Simulation summary

r2SCAN+U predicts that Mg₆MnO₈ [Fm-3m] has an EFG V_zz (Mg) of 0.63 ×10²¹ V/m², a η of the EFG at Mg of 0.33, a Mg quadrupolar coupling constant C_Q (absolute value) of 3.01 MHz, a max. NQR freq. (Mg) of 0.886 MHz, an EFG V_zz (Mn) of 0.008 ×10²¹ V/m² and a η of the EFG at Mn of 0.00.

r2SCAN predicts that Y2Ir5AlB2 [P4/mbm] has an EFG V_zz (Y) of 7.28 ×10²¹ V/m², a η of the EFG at Y of 0.57, an EFG V_zz (Al) of 1.48 ×10²¹ V/m², a η of the EFG at Al of 0.00, an Al quadrupolar coupling constant C_Q (absolute value) of 5.26 MHz and a max. NQR freq. (Al) of 1.58 MHz.

r2SCAN gives RbLi₂(IO₃)₃ [P2₁/c] an EFG V_zz (Rb) of 1.67 ×10²¹ V/m², a η of the EFG at Rb of 0.60, a Rb quadrupolar coupling constant C_Q (absolute value) of 5.39 MHz and a max. NQR freq. (Rb) of 2.85 MHz.

r2SCAN+rVV10 predicts that In₂SnSb₃ [Cc] has an EFG V_zz (Sn) of -2.76 ×10²¹ V/m² and a η of the EFG at Sn of 0.94.

r2SCAN gives CrGa₂ [P4/mmm] an EFG V_zz (Cr) of -3.28 ×10²¹ V/m², a η of the EFG at Cr of 0.00, a Cr quadrupolar coupling constant C_Q (absolute value) of 11.9 MHz, a max. NQR freq. (Cr) of 5.95 MHz, an EFG V_zz (Ga) of 14.0 ×10²¹ V/m² and a η of the EFG at Ga of 0.63.

r2SCAN+rVV10 predicts that Cs2AmCl6 [I4/mmm] has an EFG V_zz (Cs) of 0.65 ×10²¹ V/m², a η of the EFG at Cs of 0.00, a Cs quadrupolar coupling constant C_Q (absolute value) of 0.054 MHz and a max. NQR freq. (Cs) of 0.012 MHz.

r2SCAN+rVV10 gives Mg₆PdBi₃ [P2₁/m] an EFG V_zz (Pd) of -4.58 ×10²¹ V/m², a η of the EFG at Pd of 0.22, a Pd quadrupolar coupling constant C_Q (absolute value) of 73.1 MHz and a max. NQR freq. (Pd) of 21.7 MHz.

r2SCAN+rVV10 gives BaAg₂SiTe₃S [Cm] an EFG V_zz (Ag) of 9.00 ×10²¹ V/m², a η of the EFG at Ag of 0.12, an EFG V_zz (Ba) of 1.93 ×10²¹ V/m², a η of the EFG at Ba of 0.32, a Ba quadrupolar coupling constant C_Q (absolute value) of 11.0 MHz and a max. NQR freq. (Ba) of 5.61 MHz.

r2SCAN gives Y₂Ag₃MgSe₆ [C2/m] an EFG V_zz (Y) of 2.25 ×10²¹ V/m², a η of the EFG at Y of 0.27, an EFG V_zz (Mg) of -1.26 ×10²¹ V/m², a η of the EFG at Mg of 0.19, a Mg quadrupolar coupling constant C_Q (absolute value) of 6.04 MHz and a max. NQR freq. (Mg) of 1.80 MHz.

r2SCAN predicts that Sc₆P₂Te₃S [C2/m] has an EFG V_zz (P) of 0.08 ×10²¹ V/m², a η of the EFG at P of 0.51, an EFG V_zz (S) of -0.95 ×10²¹ V/m², a η of the EFG at S of 0.37, a S quadrupolar coupling constant C_Q (absolute value) of 1.60 MHz and a max. NQR freq. (S) of 0.818 MHz.

r2SCAN gives Li₃Mg₂SbO₆ [C2/m] an EFG V_zz (Mg) of 0.54 ×10²¹ V/m², a η of the EFG at Mg of 0.26, a Mg quadrupolar coupling constant C_Q (absolute value) of 2.61 MHz, a max. NQR freq. (Mg) of 0.772 MHz, an EFG V_zz (Sb) of 2.64 ×10²¹ V/m² and a η of the EFG at Sb of 0.56.

r2SCAN predicts that BaCaMgF6 [P-31c] has an EFG V_zz (Ba) of -3.19 ×10²¹ V/m², a η of the EFG at Ba of 0.00, a Ba quadrupolar coupling constant C_Q (absolute value) of 18.2 MHz, a max. NQR freq. (Ba) of 9.12 MHz, an EFG V_zz (Ca) of 2.54 ×10²¹ V/m² and a η of the EFG at Ca of 0.00.